1. fluorite-type PtSn₂ (1 1 1), film thickness 11.2 Å: GGA-PBEsol surface energy 0.6 J/m2
2. Cd₂HgSeTe₂ (112̄0) in P3m1, no. 156, film thickness 4.5 Å: GGA-PBEsol mean distance to the nearest neighbour 2.662 Å, distance between the film's outermost nuclei 2.947 Å, shortest distance between two atoms 2.567 Å